Ni-doped Σ11 (332)[1-10] symmetric tilt grain boundary in bcc Mo, substituting on the most compressed Mo site, one solute atom per 0.93 nm² | r2SCAN (remark: this method missed its lab check) | segregation energy ΔE_seg from a bulk Mo substitutional site (negative if bound) -0.41 eV